Calculated properties

[PBE+D3(BJ)] monoclinic Sn3GeO8 (space group P2/m): CBM effective mass = 0.29 m₀
[RPBE] Al2PAs (space group P3m1), +2% uniaxial strain along [0001]: CBM effective mass = 0.35 m₀
[PBEsol] rhombohedral YScO3 (space group R3c) (remark: doubtful): CBM effective mass = 1.06 m₀
[PBE] HfZrO4 (space group Pban): CBM effective mass = 0.88 m₀
[RPBE] hexagonal SrSnS3 (space group P63mc) (remark: doubtful: the gap is so narrow that the bands may be inverted): CBM effective mass = 0.74 m₀
[PBE] In4Se3S, sheet, +2.4% biaxial strain in its plane: CBM effective mass = 0.19 m₀
[PBE] orthorhombic BaSrZr2O6 (space group Amm2), +4.5% shear strain between [010] and [001]: CBM effective mass = 0.65 m₀
[GLLB-SC] 3C-SiC (space group F-43m) (remark: doubtful: the result may have an error that comes from the set-up or the analysis): CBM effective mass = 0.30 m₀ [measured: electron mass 0.31 m_e (zincblende)]
[r2SCAN] monoclinic YSc3InN5 (space group Cm), +3.6% uniaxial strain along [010], other dimensions held: CBM effective mass = 0.42 m₀
[PBE+D4] In2SeS, 2D form: CBM effective mass = 0.22 m₀
[PBE] orthorhombic Sn9Si3O16 (space group C222): CBM effective mass = 0.46 m₀
[PBE] hexagonal ScBi2AlO6 (space group P-6m2): CBM effective mass = 0.30 m₀
[r2SCAN] cubic CsPbBr3 (space group Pm-3m): CBM effective mass = 0.23 m₀
[vdW-DF-C09] α-BaSnP2O8, -4.5% uniaxial strain along [010], other dimensions held: CBM effective mass = 0.69 m₀
[PBE+D4] tetragonal InAlSb2 (space group P-4m2), +2.4% uniaxial strain along [001]: CBM effective mass = 0.03 m₀
[MS2] monoclinic YScBN3 (space group C2/m) (remark: doubtful): CBM effective mass = 0.34 m₀
[r2SCAN] rhombohedral CaSnF6 (space group R-3): CBM effective mass = 0.79 m₀
[r2SCAN] orthorhombic FeS2: CBM effective mass = 1.55 m₀
[LDA] h-BN, -2.4% biaxial strain in the (0001) plane: CBM effective mass = 0.51 m₀
[PBEsol] alpha-quartz BeF2 (space group P3121), +2.25% shear strain between [11-20] and [0001]: CBM effective mass = 0.67 m₀
[mBJ] ZrGeSi2O8 (space group Pm): CBM effective mass = 0.87 m₀
[PBEsol] orthorhombic HfSnSi2O8 (space group Immm): CBM effective mass = 0.34 m₀
[vdW-DF-C09] ZrSSe, sheet, +1.6% biaxial strain in its plane: CBM effective mass = 0.46 m₀
[r²SCAN+D4] orthorhombic Ga2BP3 (space group Imm2), +3% biaxial strain in the (001) plane: CBM effective mass = 0.33 m₀